Simulation summary

Calculations on lutetium pyrosilicate (Lu$_{2}$Si$_{2}$O$_{7}$) (space group P2$_{1}$/c) with PBEsol yield a formation enthalpy of -3.27 eV/atom.
Calculations on the point defect $\mathrm{Se_{O}}$ (next to 1 Nb and 2 Ru) in NbO$_{4}$Ru (space group P$\bar{4}$2$_{1}$m) (1 in 16) with HSE06 (remark: doubtful: the cell isn't fully relaxed) yield a substitutional energy of 3.36 eV.
Calculations on Ge$_{2}$Ni$_{4}$Sn$_{2}$Ti$_{3}$ (space group Immm) with r²SCAN yield a mean atomic volume of 15.3 A^3/atom.
With r2SCAN+D3(BJ), we obtain for the (100) Ag$_{2}$Pd$_{5}$Sc surface (space group I4/mmm) (8.0 Å film) a WF of 4.49 eV.